compound  system  functional  remark  result
reaction Ru(cymene)(chd)* → Ru(chd)* + cymene* on Ru(10-15) precovered with 5.9 CO per nm²  1.69 nm² cell, chd: 1,3-cyclohexadiene, cymene: p-cymene  harmonic transition-state theory on RPBE//rev-vdW-DF2  an adsorbate's ring lies on the surface, and has nearly left its metal; the barrier may be too high, as the path starts above the reactants' lowest state; only an estimate, as no saddle converged; may be too fast, as any rise to the separated fragments isn't counted; the reactant is unbound in this method, so this means little  base-10 logarithm of the forward reaction rate constant in s⁻¹ at 200 °C -2.9; base-10 logarithm of the forward reaction rate constant in s⁻¹ at 300 °C 0.0; base-10 logarithm of the forward reaction rate constant in s⁻¹ at 400 °C 2.0
the reaction MoCp(CO)2(NO)* → MoCp(CO)2* + NO* on Mo(321) precovered with 6.6 CO per nm²  1.67 nm² cell  harmonic transition-state theory on optB88-vdW//rev-vdW-DF2  the same calculation in rev-vdW-DF2 missed its lab check on clean surfaces' barriers; the saddle has no imaginary mode on a rigid slab; the layer rearranges into a higher form than its reference, and a lower one may exist; may be too fast, as any rise to the separated fragments isn't counted  base-10 logarithm of the forward reaction rate constant in s⁻¹ at 200 °C 5.7; base-10 logarithm of the forward reaction rate constant in s⁻¹ at 300 °C 6.9; base-10 logarithm of the forward reaction rate constant in s⁻¹ at 400 °C 7.8; log10 of the unblocked reaction probability per gas-surface encounter at 300 °C (no blocking by the layer) 0.0
the reaction CHCHCHCHCHCHO* → CHCHCCHCHCHO* + H* on Rh(100)  -  harmonic transition-state theory on rev-vdW-DF2  this method missed its lab check on barriers  base-10 logarithm of the forward reaction rate constant in s⁻¹ at 200 °C 9.1; base-10 logarithm of the forward reaction rate constant in s⁻¹ at 300 °C 9.8; base-10 logarithm of the forward reaction rate constant in s⁻¹ at 400 °C 10.3; common logarithm of the rate constant of the back reaction in s⁻¹ per site, at 300 °C and unit coverages 6.7
reaction Ir(CH2CHCH2)3* + O* → Ir(CH2CHCH2)2(CH2CHCH)* + OH* on Ir(111) precovered with 5.0 O per nm²  1.61 nm² cell  harmonic transition-state theory on rev-vdW-DF2  this method missed its lab check on clean surfaces' barriers; the barrier may be too high, as the path starts above the reactants' lowest state; may be too fast, as any rise to the separated fragments isn't counted  base-10 logarithm of the per-site forward rate constant in s⁻¹ at 200 °C and unit coverages 1.2; base-10 logarithm of the per-site forward rate constant in s⁻¹ at 300 °C and unit coverages 3.3; base-10 logarithm of the per-site forward rate constant in s⁻¹ at 400 °C and unit coverages 4.7
the reaction Al(CH3CH(CH2)CH3)F* → AlF* + CH3CH(CH2)CH3* on Al-terminated Ni2Al3(10-11)  -  harmonic transition-state theory on RPBE//rev-vdW-DF2  -  base-10 logarithm of the forward reaction rate constant in s⁻¹ at 200 °C 5.2; base-10 logarithm of the forward reaction rate constant in s⁻¹ at 300 °C 6.5; base-10 logarithm of the forward reaction rate constant in s⁻¹ at 400 °C 7.4; common logarithm of the rate constant of the back reaction in s⁻¹ per site, at 300 °C and unit coverages 2.3
the reaction SiCl2N(CH3)2* → SiClN(CH3)2* + Cl* on Co/Si-terminated CoSi2(110)  -  harmonic transition-state theory on optB88-vdW//rev-vdW-DF2  the same calculation in rev-vdW-DF2 missed its lab check on barriers  base-10 logarithm of the forward reaction rate constant in s⁻¹ at 200 °C 10.7; base-10 logarithm of the forward reaction rate constant in s⁻¹ at 300 °C 11.3; base-10 logarithm of the forward reaction rate constant in s⁻¹ at 400 °C 11.7; common logarithm of the rate constant of the back reaction in s⁻¹ per site, at 300 °C and unit coverages 12.9
reaction Ni(dmap)2* → Ni(CH3N(CH3)CH2C(CH3)O)(dmap)* + H* on Ni/Si-terminated NiSi(111) precovered with 3.9 CH3 per nm²  1.54 nm² cell, dmap: 1-dimethylamino-2-propoxide  harmonic transition-state theory on optB88-vdW//rev-vdW-DF2  the same calculation in rev-vdW-DF2 missed its lab check on clean surfaces' barriers; a bond is so stretched that an adsorbate may be little more than its pieces; the barrier may be far too high, as the path may not begin at the reactant's lowest pose; the layer rearranges into a higher form than its reference, and a lower one may exist; may be too fast, as any rise to the separated fragments isn't counted  base-10 logarithm of the forward reaction rate constant in s⁻¹ at 200 °C -18.4; base-10 logarithm of the forward reaction rate constant in s⁻¹ at 300 °C -12.6; base-10 logarithm of the forward reaction rate constant in s⁻¹ at 400 °C -8.5
reaction H2O* + O* → 2 OH* on Al/Cu-terminated θ-CuAl2(101)  -  harmonic transition-state theory on r2SCAN+rVV10//rev-vdW-DF2  the same calculation in rev-vdW-DF2 missed its lab check on barriers  base-10 logarithm of the per-site forward rate constant in s⁻¹ at 200 °C and unit coverages 11.9; base-10 logarithm of the per-site forward rate constant in s⁻¹ at 300 °C and unit coverages 11.9; base-10 logarithm of the per-site forward rate constant in s⁻¹ at 400 °C and unit coverages 11.9; common logarithm of the rate constant of the back reaction in s⁻¹ per site, at 300 °C and unit coverages 8.6
Ru(CO)5* → Ru(CO)4* + CO* on Al-terminated RuAl(100) with 5.0 C2H5 nm⁻² preadsorbed  1.61 nm² cell  harmonic transition-state theory on RPBE//rev-vdW-DF2  may be too fast, as any rise to the separated fragments isn't counted; the reactant is unbound in this method, so this means little  base-10 logarithm of the forward reaction rate constant in s⁻¹ at 200 °C -0.9; base-10 logarithm of the forward reaction rate constant in s⁻¹ at 300 °C 1.5; base-10 logarithm of the forward reaction rate constant in s⁻¹ at 400 °C 3.3
reaction Hf(CH3)Cp2* → Hf(CH3)(Cp)* + (Cp)* on Hf/N-terminated HfN(100)  -  harmonic transition-state theory on optB88-vdW//rev-vdW-DF2  the same calculation in rev-vdW-DF2 missed its lab check on barriers  base-10 logarithm of the forward reaction rate constant in s⁻¹ at 200 °C 4.1; base-10 logarithm of the forward reaction rate constant in s⁻¹ at 300 °C 5.8; base-10 logarithm of the forward reaction rate constant in s⁻¹ at 400 °C 7.0; common logarithm of the rate constant of the back reaction in s⁻¹ per site, at 300 °C and unit coverages -3.8
reaction CoCp(CO)* → Co(Cp)* + CO* on Co(0001)  -  harmonic transition-state theory on optB88-vdW//rev-vdW-DF2  the same calculation in rev-vdW-DF2 missed its lab check on barriers  base-10 logarithm of the forward reaction rate constant in s⁻¹ at 200 °C 9.8; base-10 logarithm of the forward reaction rate constant in s⁻¹ at 300 °C 10.4; base-10 logarithm of the forward reaction rate constant in s⁻¹ at 400 °C 10.8; common logarithm of the rate constant of the back reaction in s⁻¹ per site, at 300 °C and unit coverages 10.5
the reaction AlH(CH3)* → AlH* + CH3* on Al-terminated NiAl(100)  -  harmonic transition-state theory on RPBE//rev-vdW-DF2  -  base-10 logarithm of the forward reaction rate constant in s⁻¹ at 200 °C 3.0; base-10 logarithm of the forward reaction rate constant in s⁻¹ at 300 °C 4.6; base-10 logarithm of the forward reaction rate constant in s⁻¹ at 400 °C 5.7; common logarithm of the rate constant of the back reaction in s⁻¹ per site, at 300 °C and unit coverages 2.9